| Formula | Symmetry | Case | Theory | Result |
|---|---|---|---|---|
| ZrTaSeTe3 | P3m1 | neutral Te vacancy (site 2 of 3), 24-atom cell | rev-vdW-DF2 | density of electronic states g(E) within roughly 0.4 eV on either side of the Fermi level 0.594 states/eV per atom |
| lithium osmium chloride Li₂OsCl₆ | R3̄ | zinc atom occupying a lithium lattice site, 1 in 8 | OFR2 | density of electronic states g(E) within roughly 0.4 eV on either side of the Fermi level 0.530 states/eV per atom; spin polarisation of the electronic states near the Fermi level -47.80 %; total spin magnetic moment of the cell 5.292 μ_B; largest local spin magnetic moment μ_spin 1.274 μ_B |
| hafnium titanium vanadium germanide HfTiV₂Ge₂ | I4mm | niobium atom occupying a titanium lattice site, 1 in 5 | optB88-vdW | density of electronic states g(E) within roughly 0.4 eV on either side of the Fermi level 0.571 states/eV per atom |
| La4GeAsS2 | P2/m | neutral Ge-on-S antisite (site 1 of 2), 32-atom cell | PBEsol | density of electronic states g(E) within roughly 0.4 eV on either side of the Fermi level 0.335 states/eV per atom |